Simulation summary

aqueous cleavage of the Si-O bond of Si(CH3)3-OSiH3 (a cluster model of a low-k organosilicate) by water (helped by F⁻), 3 further explicit waters, etchant at 1 mol/L, direct path with no adduct by ωB97M-V/SMD//B3LYP-D4 (remark: this method missed its lab check) → ΔG‡ at 25 °C (maximum rise in G from the reactants or any prior minimum) 114.2 kJ/mol, log10 of the pseudo-first-order Eyring rate constant per bond in s⁻¹ at 25 °C and 1 mol/L etchant -7.2, dilute-limit log k at 25 °C (k = second-order Eyring rate constant per bond in M⁻¹ s⁻¹) -7.2
hydroxylated β-Ga2O3(010) slab carrying 5.8 bridging and 5.8 terminal OH groups per square nanometer, band of the bend of OH bonded to two Ga (mixed with the bend of OH bonded to Ga; the 5th highest in wavenumber of 6 such; 5 modes per cell), 1.4 nm² cell by r2SCAN+rVV10 (remark: such values missed their lab check in r2SCAN+rVV10; noisy force constants) → ω_harm (intensity-weighted mean) 848 cm⁻¹, ω_harm (D in place of H) 615 cm⁻¹